HSE06+D3 predicts that MgInGaTe4 (space group I-4) has a volume of 32 Å³/atom.